Within r2SCAN, Ca<sub>3</sub>Pd<sub>6</sub>Bi<sub>5</sub> [Immm, No. 71] is found to have a bulk elastic modulus of 76 GPa.
ZrMnSi(112) [Pnma, No. 62] was studied in r2SCAN, where its γ<sub>surf</sub> equals 2.00 J/m2.
La<sub>3</sub>BiO<sub>6</sub>(100) [C2/c, No. 15] was studied in r2SCAN, where its γ<sub>surf</sub> equals 0.50 J/m2.
ZrMo<sub>2</sub>O<sub>8</sub> [P-3m1, No. 164] was studied in HSE06, where its theoretical min. direct gap equals 4.62 eV.
Within r2SCAN, La<sub>11</sub>LuY<sub>12</sub>O<sub>24</sub>(O<sub>2</sub>)<sub>12</sub> [Cm, No. 8] is found to have a V/N of 14.0 A^3/atom.
PbVO3 [P4mm] (start: r²SCAN) was studied in G0W0 from r²SCAN, where its QP gap E<sub>g</sub> from r2SCAN-based G0W0 equals 2.23 eV, its spin-conserving E<sub>g</sub>^dir (G0W0/r²SCAN) equals 2.41 eV, its energy separation between spin-up and spin-down conduction band edges from one-shot GW on r2SCAN equals 0.00 eV and its exchange splitting of the valence band maximum from G₀W₀ on top of r²SCAN equals 0.00 eV.
Within HSE06, Rb<sub>2</sub>Zn<sub>2</sub>O<sub>3</sub> [C2/m, No. 12] is found to have a theoretical VBM–CBM gap of 3.06 eV.
BaPd<sub>5</sub>As<sub>2</sub>(121) [Immm, No. 71] was studied in RPBE (remark: perhaps lowered by a distortion), where its γ<sub>surf</sub> equals 0.54 J/m2.
Within r²SCAN+rVV10, Dy<sub>2</sub>Te<sub>4</sub>SO<sub>14</sub>(001) [P-1, No. 2] (remark: 4f levels left out) is found to have an ionisation energy I at the semilocal level of 7.68 eV and an electron affinity at the semilocal level of 3.68 eV.
CaB<sub>2</sub>C<sub>6</sub> [P6/mmm, No. 191] was studied in HSE06, where its V/N equals 11.5 A^3/atom.
Ta<sub>2</sub>Ni<sub>3</sub>Si [P6<sub>3</sub>/mmc, No. 194] was studied in r2SCAN, where its V/N equals 12.8 A^3/atom.
SrLuCuSe3 [Cmcm] was studied in r2SCAN, where its minimum anti-site pair energy equals 1.84 eV.